DFT results

Task: estimate the finite-field PBEsol result for those unreacted O-H bonds that were held in place (3 per cell) around the step O-SiHCl2* + H2O → O-SiHCl(OH)* + HCl (earlier: SiHCl3 binds at O-H and loses Cl as HCl) on amorphous SiO2 slab bearing 4.1 OH per square nanometer of surface (1.5 nm² surface cell) (remark: not checked against measurements; one small patch, and a learned potential made the glass; the product may have lower forms; each bond is taken as a local mode).
Answer: total integrated IR intensity of their stretching bands after the step (out-of-plane polarization) 107 km/mol

Task: estimate the finite-field PBEsol result for those unreacted O-H bonds that were held in place (16 per cell) around the step O-H* + Hf(OMe)4 → O-Hf(OMe)3* + MeOH on hydroxylated α-Al2O3(0001), with 15.3 bridging OH per nm² (1.4 nm² cell) (remark: not checked against measurements; the product may have lower forms; each bond is taken as a local mode).
Answer: total integrated IR intensity of their stretching bands after the step (out-of-plane polarization) 95 km/mol